With LAK on r2SCAN geometries, we obtain for InGaZnO₄ (R3m) containing 3.1×10²¹ cm⁻³ of Sn_Zn defects (25% of Zn sites) (crystalline, Ga and Zn in distinct layers, ordered neutral dopants, lattice constants fixed at pristine r2SCAN values, dopant site symmetry m, SOC neglected) (remark: not checked against measurements; the host is distorted throughout the cell; another form is close in energy, and other methods may prefer it) a calculated first moment of the Sn s gap-state energy referenced to the VBM of 2.57 eV, a calculated Sn-s impurity band bottom relative to EV of 2.14 eV, a calculated top of the Sn s level in the gap above the valence band edge of 2.81 eV, a percentage occupation of the Sn s level in the gap of 100 % and a Sn share of the in-gap Sn s level of 32 %.